PtCoFe₂B₂ (space group Fmm2), neutral cobalt-on-platinum antisite defect, supercell of 36 atoms by PBEsol => average outward displacement of the defect's nearest neighbors -0.069 angstrom, maximum displacement of a host atom from its unrelaxed position 0.132 angstrom
Ni₁₁CoFe₄ (space group C2/m), neutral nickel vacancy (site 2 of 5), supercell of 48 atoms by PBEsol => average outward displacement of the defect's nearest neighbors -0.026 angstrom, maximum displacement of a host atom from its unrelaxed position 0.067 angstrom
Zn₅Mg₂STe₆ (space group R3m), neutral tellurium vacancy (site 1 of 6), supercell of 42 atoms by r2SCAN => average outward displacement of the defect's nearest neighbors -0.538 angstrom, maximum displacement of a host atom from its unrelaxed position 0.833 angstrom
In₈IrO₈ (space group I4/mmm), neutral iridium-on-indium antisite defect (site 1 of 2), supercell of 34 atoms by r2SCAN => average outward displacement of the defect's nearest neighbors -0.208 angstrom, maximum displacement of a host atom from its unrelaxed position 0.209 angstrom
In₄PtIrSc₂ (space group Amm2), neutral iridium-on-indium antisite defect (12-fold site), supercell of 24 atoms by r2SCAN => average outward displacement of the defect's nearest neighbors -0.147 angstrom, maximum displacement of a host atom from its unrelaxed position 0.398 angstrom
AlIn₄Sb₅ (space group I4̄), neutral aluminum vacancy, supercell of 40 atoms by r2SCAN => average outward displacement of the defect's nearest neighbors -0.312 angstrom, maximum displacement of a host atom from its unrelaxed position 0.312 angstrom
PdCoLa₂C (space group P4/mmm), neutral palladium-on-cobalt antisite defect, supercell of 30 atoms by r2SCAN => average outward displacement of the defect's nearest neighbors 0.182 angstrom, maximum displacement of a host atom from its unrelaxed position 0.184 angstrom
AlCu₃Ti₄ (space group P4mm), neutral titanium vacancy (site 3 of 4), supercell of 32 atoms by r2SCAN => average outward displacement of the defect's nearest neighbors -0.036 angstrom, maximum displacement of a host atom from its unrelaxed position 0.091 angstrom
MgZnSnO4 (space group Imma), neutral Mg-on-Sn antisite, 28-atom cell by r2SCAN => average outward displacement of the defect's nearest neighbors 0.027 angstrom, maximum displacement of a host atom from its unrelaxed position 0.101 angstrom
Sn₂RhHf₆ (space group P6̄2m), neutral tin-on-hafnium antisite defect (13-fold site), supercell of 27 atoms by r2SCAN => average outward displacement of the defect's nearest neighbors 0.015 angstrom, maximum displacement of a host atom from its unrelaxed position 0.097 angstrom
Mo₂Nb₂S₇Se (space group Pm), neutral sulfur vacancy (site 6 of 7), supercell of 24 atoms by r2SCAN+D3(BJ) => average outward displacement of the defect's nearest neighbors 0.066 angstrom, maximum displacement of a host atom from its unrelaxed position 0.286 angstrom
Ge₃Si₅ (space group P4̄m2), neutral silicon-on-germanium antisite defect (site 1 of 2), supercell of 32 atoms by r2SCAN => average outward displacement of the defect's nearest neighbors -0.031 angstrom, maximum displacement of a host atom from its unrelaxed position 0.032 angstrom
NiTeO₄ (space group Imma), neutral nickel vacancy, supercell of 24 atoms by r2SCAN (remark: not the ground state) => average outward displacement of the defect's nearest neighbors 0.186 angstrom, maximum displacement of a host atom from its unrelaxed position 0.315 angstrom
Ge3Si2 (space group I41/amd), neutral Ge vacancy (next to 2 Ge and 2 Si), 30-atom cell by r2SCAN (remark: doubtful: a label or description may not fit the structure that was computed) => average outward displacement of the defect's nearest neighbors -0.592 angstrom, maximum displacement of a host atom from its unrelaxed position 2.161 angstrom
GaIr₄Y₄ (space group C2/m), neutral yttrium vacancy (6-fold site), supercell of 27 atoms by r2SCAN => average outward displacement of the defect's nearest neighbors 0.076 angstrom, maximum displacement of a host atom from its unrelaxed position 0.159 angstrom
Zn₅Rh₅Sr₂ (space group Pmmm), neutral rhodium-on-zinc antisite defect (next to 4 Rh and 4 Zn), supercell of 24 atoms by r2SCAN => average outward displacement of the defect's nearest neighbors -0.008 angstrom, maximum displacement of a host atom from its unrelaxed position 0.049 angstrom